First-principles data

With DFT-PBEsol, we obtain for IrCuGa4 in No. 123 (remark: without LO-TO splitting) a maximum zone-center phonon frequency (no LO-TO splitting) of 215 cm-1.

With DFT-PBEsol, we obtain for CsMg3ZnPAs2 in No. 25 (remark: without LO-TO splitting) a maximum zone-center phonon frequency (no LO-TO splitting) of 323 cm-1.

With DFT-PBEsol, we obtain for Pb5SnS6 in No. 164 (using the Pb5SnSe6 cell parameters) a calculated band-gap energy of 0.4 eV.

Experimentally, unstrained Mo (Im-3m) has a resistivity of 5.17 μΩ cm (273 K). With DFT-r2SCAN, we obtain for bcc Mo (uniaxially strained by +0.5% along [110]) a bulk resistivity at room temperature of 5 uOhm cm.

With DFT (LDA), we obtain for SnGe4C in I-4m2 a V/N of 20 Å³/atom.

Calculations on BeZn2Te3 in No. 44 with optB88-vdW yield a V/N of 27 Å³/atom.

Calculations on LiCu2BiS4 in No. 121 (-0.75% equibiaxial strain in (001)) with DFT-HSE06 (remark: doubtful) yield a calculated lowest direct band-gap energy E_dir of 0.252 eV.

Calculations on HfZrTi2S8 in P3m1 (-3% uniaxial strain along [11-20]) with DFT (LDA) yield an E(ε) − E(0) of 8.012 meV per atom and a σ_uniaxial (tensile > 0) of -4.469 GPa.

With DFT-PBEsol, we obtain for Zr2PdSb3 in P-4m2 (+3% biaxial strain in the (001) plane) a V/N of 22 Å³/atom.

With r2SCAN+rVV10, we obtain for Sc2MnAgC in No. 123 (remark: doubtful: it includes the strain energy of another functional's geometry) an E_f of -0.5 eV/atom.

Calculations on CaAg4P2 in No. 65 (-1.6% equibiaxial strain in (001)) with PET-MAD-S 1.6 (machine-learned potential) (remark: without LO-TO splitting) yield a maximum zone-center phonon frequency (no LO-TO splitting) of 373 cm-1.

With GAM, we obtain for ordered In0.6Al0.4P0.4As0.6 in No. 160 an E_f of 0.0 eV/atom.